First-principles data

We ran transition-state theory on r2SCAN+rVV10 on the reaction Ge-Se + HF → Ge-F + H-Se of one molecule with one Ge-Se bond in amorphous GeSe (at one 2.4 Å bond picked as typical, with the attacked Ge bonded to 2 Se and 2 Ge, and the leaving Se to 2 Ge at an angle of 96° to the bond) (remark: not checked against measurements; a learned potential made the glass; the attacked bond doesn't fully break; no tunnelling or back reaction) and found that its pre-exponential factor including the ZPE term at 25 °C (log10 of the value in s⁻¹) is 14.5, its base-10 logarithm of the unimolecular rate constant in s⁻¹ for reaction of the pre-reactive complex at 400 °C is 2.9, its common logarithm of the rate per bond in s⁻¹ at sorption equilibrium with 1 bar of gas at 400 °C is -1.3, its pre-exponential factor including the ZPE term at 400 °C (log10 of the value in s⁻¹) is 13.5, its base-10 logarithm of the unimolecular rate constant in s⁻¹ for reaction of the pre-reactive complex at 900 °C is 7.1 and its common logarithm of the rate per bond in s⁻¹ at sorption equilibrium with 1 bar of gas at 900 °C is 1.9.
We ran transition-state theory on r2SCAN+rVV10 on the reaction Ge-Se + HF → Ge-F + H-Se of one molecule with one Ge-Se bond in amorphous GeSe2 (at one 2.38 Å bond picked as typical, with the attacked Ge bonded to 4 Se, and the leaving Se to 2 Ge at an angle of 80° to the bond) (remark: not checked against measurements; a learned potential made the glass; no tunnelling or back reaction) and found that its pre-exponential factor including the ZPE term at 25 °C (log10 of the value in s⁻¹) is 14.0, its base-10 logarithm of the unimolecular rate constant in s⁻¹ for reaction of the pre-reactive complex at 400 °C is 3.2, its common logarithm of the rate per bond in s⁻¹ at sorption equilibrium with 1 bar of gas at 400 °C is -0.5, its pre-exponential factor including the ZPE term at 400 °C (log10 of the value in s⁻¹) is 12.9, its base-10 logarithm of the unimolecular rate constant in s⁻¹ for reaction of the pre-reactive complex at 900 °C is 7.0 and its common logarithm of the rate per bond in s⁻¹ at sorption equilibrium with 1 bar of gas at 900 °C is 2.4.
When the reaction Si-C + HCl → Si-Cl + H-C of one molecule with one Si-C bond in amorphous SiOCN with 11% H (modelled as Si40O40N18C10H14) (at one 2.02 Å bond picked as typical, with the attacked Si bonded to 2 O and 2 C, and the leaving C to 4 Si at angles of 100°, 110° and 122° to the bond) is calculated with transition-state theory on r2SCAN+rVV10 (remark: not checked against measurements; the glass is a bond-switching model; other bonds change too; the highest of 2 saddles; no tunnelling or back reaction), the pre-exponential factor including the ZPE term at 25 °C (log10 of the value in s⁻¹) is 11.3, the base-10 logarithm of the unimolecular rate constant in s⁻¹ for reaction of the pre-reactive complex at 400 °C is -4.1, the common logarithm of the rate per bond in s⁻¹ at sorption equilibrium with 1 bar of gas at 400 °C is -8.7, the pre-exponential factor including the ZPE term at 400 °C (log10 of the value in s⁻¹) is 12.1, the base-10 logarithm of the unimolecular rate constant in s⁻¹ for reaction of the pre-reactive complex at 900 °C is 3.0 and the common logarithm of the rate per bond in s⁻¹ at sorption equilibrium with 1 bar of gas at 900 °C is -2.7.